polar orthorhombic (Pca21) Hf₀.₅Zr₀.₅O₂ with Ba on 3.12% of the cation sites and compensating vacancies on 1.56% of the O sites, (111) thin film under -1% biaxial strain, one quasirandom Zr₁₆Hf₁₅BaO₆₃ supercell by r2SCAN+rVV10 -> mean in-plane stress (tensile positive) -4.0 GPa